We ran r2SCAN on Zn<sub>2</sub>NBr in I-42d, no. 122 and found that its total magnetic moment per atom is 0.00 Bohr magnetons per atom.

When manganese gallium sulfide (Mn<sub>2</sub>Ga<sub>2</sub>S<sub>5</sub>) in P-3m1, no. 164 is calculated with r2SCAN, the total magnetic moment per atom is 0.00 Bohr magnetons per atom.

When ThCu<sub>2</sub>Sn<sub>2</sub> intermetallic in P4/nmm, no. 129 is calculated with r2SCAN, the total magnetic moment per atom is 0.00 Bohr magnetons per atom.

We ran r2SCAN on MgMo<sub>2</sub>Pt intermetallic in F-43m, no. 216 and found that its total magnetic moment per atom is 0.00 Bohr magnetons per atom.

We ran r2SCAN on ordered Na<sub>0.2</sub>Li<sub>0.8</sub> in R-3m, no. 166 and found that its total magnetic moment per atom is 0.00 Bohr magnetons per atom.

When titanium copper antimonide (Ti<sub>5</sub>CuSb<sub>2</sub>) in I4/mcm, no. 140 is calculated with r2SCAN (remark: the magnetic order is undecided), the total magnetic moment per atom is 0.06 Bohr magnetons per atom.

We ran r2SCAN+rVV10 on LiSb<sub>5</sub>S<sub>8</sub> in P-1, no. 2 and found that its total magnetic moment per atom is 0.00 Bohr magnetons per atom.

When barium indium tin phosphide (BaInSnP<sub>2</sub>) in P-3m1, no. 164 is calculated with r2SCAN, the total magnetic moment per atom is 0.00 Bohr magnetons per atom.

We ran PBEsol on niobium technetium antimonide (Nb<sub>4</sub>TcSb) in P3m1, no. 156 and found that its total magnetic moment per atom is 0.00 Bohr magnetons per atom.

We ran r2SCAN+rVV10 on Ca<sub>2</sub>H<sub>2</sub>Te<sub>3</sub> in R-3m, no. 166 and found that its total magnetic moment per atom is 0.00 Bohr magnetons per atom.

We ran r2SCAN+rVV10 on thallium mercury bromide (Tl<sub>2</sub>HgBr<sub>4</sub>) in Pbam, no. 55 and found that its total magnetic moment per atom is 0.00 Bohr magnetons per atom.

We ran r2SCAN on samarium copper oxide (SmCuO<sub>3</sub>) in R-3c, no. 167 (remark: 4f moments left out) and found that its total magnetic moment per atom is 0.00 Bohr magnetons per atom.